First-principles data

second transition state in the aqueous cleavage of the Si-Ge bond of Si(OSiH3)2(GeH3)-GeH3 (a cluster model of SiGe under its native oxide) by OH⁻, 3 further explicit waters, etchant at 1 mol/L, associative path; at this point: Si-Ge breaks / ωB97M-V/SMD//B3LYP-D4 / bond order (Wiberg) of the Si–Ge linkage to the departing fragment: 0.47 / partial charge on the central Si from IAO population analysis: 1.38 e / IAO atomic charge on the departing Ge atom: -0.18 e
TS2 structure on the Si–Ge cleavage pathway of SiH(OH)$_{2}$-GeH$_{3}$ (a molecular model of SiGe) reacting with HF in water, 3 further explicit waters, etchant at 1 mol/L, associative path; at this point: Si-Ge breaks / B3LYP-D4/C-PCM / length of the Si–Ge bond to the leaving group: 3.220 Å / imaginary frequency magnitude: 52 1/cm
orthorhombic NbRh in Pmma, No. 51, single-crystalline, (101) top surface, in-plane current with I ⟂ [010], specularity parameter p = 0 at all surfaces / PBEsol + a Boltzmann size-effect model (remark: not checked against measurements; its bulk resistivity comes from a calculation that missed its lab check; the lattice has imaginary phonons at 295 K in one or more functionals) / thin-film resistivity at 295 K and 5 nm thickness: 60.1 μΩ cm / thin-film resistivity at 295 K and 10 nm thickness: 53.0 μΩ cm / thin-film resistivity at 295 K and 20 nm thickness: 49.5 μΩ cm
polar orthorhombic (Pca21) ZrO2 with Y on 6.25% of the cation sites, Ge on 3.12% of the cation sites and compensating vacancies on 1.56% of the O sites, stress-free, one quasi-random Zr29Y2GeO63 cell, single domain, axis 1 the long one and 3 along the polarization as counted from fluorite / PBEsol (remark: not checked against measurements) / piezoelectric coefficient e$_{31}$: -0.95 C/m² / piezoelectric coefficient e$_{32}$: -1.52 C/m² / piezoelectric coefficient e$_{15}$: -0.03 C/m² / piezoelectric coefficient e$_{24}$: 0.77 C/m²
clean Si0.75Ge0.25(001)-2×1, strained to the lattice of Si (−1.0%), reaction GeH4(g) → GeH3* + H* (dissociative adsorption; GeH3 goes to the Ge atom and H to the Si atom) at the two atoms of one dimer (bare Si and bare Ge), 2.36 nm² cell / rev-vdW-DF2//r²SCAN+rVV10 (remark: not checked against measurements; one random arrangement of the alloy) / pre-reaction adsorption energy, negative when bound: -0.42 eV / energy change from the separated reactants to the product, at the best site located: -1.75 eV
hexagonal aluminum nitride (AlN) in P6$_{3}$mc, No. 186, cleavage along the (01$\bar{1}$2) plane, wurtzite structure, a corrugated cut whose sides interlock by 0.61 Å, with N outermost on both sides / r2SCAN (remark: this cut was chosen for its relaxed work, and a flat one may break fewer bonds) / cohesive stress at a rigid separation of 0.15 Å: 29.5 GPa / cohesive stress at a rigid separation of 0.3 Å: 47.6 GPa / cohesive stress at a rigid separation of 0.45 Å: 57.3 GPa / cohesive stress at a rigid separation of 0.6 Å: 61.0 GPa / cohesive stress at a rigid separation of 0.66 Å: 61.3 GPa / cohesive stress at a rigid separation of 0.8 Å: 59.9 GPa
hydrolytic cleavage by H$_{3}$O⁺(aq) of the Si–O bond in SiF$_{3}$-OSi(NH$_{2}$)$_{3}$ (a molecular model of SiO_xN_y), 3 additional explicit water molecules, 1 M etchant, associative mechanism / LC-ωPBE-D3(BJ)/SMD//B3LYP-D4 (remark: this method missed its lab check) / Gibbs free energy of association of the separated reactants into the reactant complex at 25 °C: -3.1 kJ mol⁻¹ / ΔG of the first intermediate (adduct) vs. separated reactants at 25 °C: -13.0 kJ mol⁻¹ / Gibbs free energy change from the separated reactants to the second intermediate, an adduct, at 25 °C: -30.6 kJ mol⁻¹ / free energy of the third activated complex (H transfer) relative to the sum of the individual reactant free energies at 25 °C: -3.0 kJ mol⁻¹ / ΔG(separated reactants → adduct IM3) at 25 °C: -1.4 kJ mol⁻¹ / fourth transition-state free energy with respect to infinitely separated reactants (silicon–oxygen bond cleavage, 25 °C): 4.5 kJ mol⁻¹
polar o-Hf$_{0.5}$Zr$_{0.5}$O$_{2}$ with 6.25% of the cations replaced by Y and 1.56% of the O sites left vacant as compensation, (001) film with ε$_{xx}$ = ε$_{yy}$ = -1% in the film plane, one Hf$_{15}$Zr$_{15}$Y$_{2}$O$_{63}$ SQS supercell, homogeneous reversal, former spacer layers carrying the polarization afterwards and former polar layers acting as spacers / HSE06 on r²SCAN+rVV10 geometries (remark: not checked against measurements) / transition-state energy for polarization switching, relative to the initial polar state: 48.1 meV per formula unit
gaseous Ru(mmp)3, mmp: 1-methoxy-2-methyl-2-propoxo / ωB97M-V//PBE0-D3(BJ) / energy of the quartet relative to the doublet: 56.9 kJ/mol
GeAsSe in Pnna, Cl on Se's site / G0W0 from r²SCAN + r²SCAN+rVV10 relaxation energies (remark: a charge may not be stable; not converged with the cell's size; not checked against measurements) / charge-state transition level (+/0) referenced to the VBM: 1.60 eV / charge-state transition level (0/−) referenced to the VBM: 1.65 eV
lone Mo adatom on the Ta-alloyed Cu(100) surface, with Ta in 25% of top-layer sites / r²SCAN+rVV10 (remark: a lower site may have been missed; the adatom is metastable, as it's lower once it enters or rearranges the surface; the adatom is partly embedded, or the surface buckles under it; the added element's arrangement is assumed) / minimum adatom–Ta distance in the ground-state adsorption geometry: 2.27 Å / z$_{ad}$ − z$_{top}$(clean) at the lowest-energy site: 1.24 Å / Bader charge in the ground-state adsorption site: 0.12 e / absolute Hirshfeld spin moment of the adatom at its most stable site: 0.00 μB
cubic palladium (Pd) in Fm$\bar{3}$m, No. 225, coherent (111) twin boundary, 2% in-plane biaxial tension (strain) / RPBE on r²SCAN geometries (remark: not checked against measurements) / fault energy per unit area: 68.9 mJ/m²
amorphous multicomponent oxide with In, Ga and Zn cations in a mole ratio of 1:2:1, Zn atom (bonded to 4 O; 3.49 Å from the defect) at interstitial H (charge +1; as a hydroxyl; nearest metals Ga at 2.4 Å, Ga at 2.4 Å, Ga at 2.7 Å, Ga at 2.8 Å and Ga at 3.2 Å) / r2SCAN (remark: such values missed their lab check; a learned potential made the glass; includes a lasting rearrangement of the glass) / zinc-67 quadrupolar coupling C_Q: 27.5 MHz / EFG asymmetry parameter η: 0.31
La-doped wurtzite Ga$_{0.75}$Sc$_{0.25}$N with La on 16.7% of cation sites, zero pressure, one Ga$_{28}$Sc$_{12}$La$_{8}$N$_{48}$ SQS / r²SCAN+rVV10 (remark: not checked against measurements) / piezoelectric coupling coefficient k$_{t}$^2: 8.3 %
reaction MnBr(CO)$_{2}$(g) → MnBr(CO)(g) + CO(g) / PBE0-D3(BJ)//ωB97X-D3(BJ) (remark: not checked against measurements) / ΔE$_{diss}$(0 K): 0.75 eV
rocksalt (RS) AlN supercell with substitutional doping of 4.17 Ca per 100 cations and 4.17 O per 100 anions, zero pressure, one Al$_{46}$Ca$_{2}$N$_{46}$O$_{2}$ SQS / LDA (remark: the same calculation in r2SCAN+rVV10 missed its lab check) / energy relative to the wurtzite-type (B4) structure: 208.9 meV per formula unit